First-principles data

Y5B in R-3m / PET-OMat-S (machine-learned potential) / VRH shear modulus G: 6.44 GPa / VRH Young's modulus: 18.14 GPa / C11: 37.84 GPa / C12: 32.73 GPa / C13: 24.20 GPa / C33: 63.24 GPa
KNS₃ in No. 160 / PET-MAD-S 1.6 (machine-learned potential) (remark: without LO-TO splitting) / ω_max(Γ): 832 cm^-1